Calculated properties

compound & space group & system & functional & remark & result \\
\hline
Hf1 Se6 Zr1 & - & atomically thin sheet & r²SCAN & doubtful & ionization energy 5.46 eV \\
KIF2 & R-3m & - & SevenNet-0 (machine-learned potential) & - & elastic constant C11 9.63 GPa; elastic constant C12 22.15 GPa; elastic constant C13 17.44 GPa; elastic constant C33 99.69 GPa; elastic constant C44 2.27 GPa \\
Al1 Ga1 N2 & Cm, No. 8 & - & GGA-PBEsol & - & volume 10.9 Å³ per atom \\
Ba3SrTa2O9 & P63/mmc & - & optB88-vdW & doubtful & electron effective mass 1.33 electron masses \\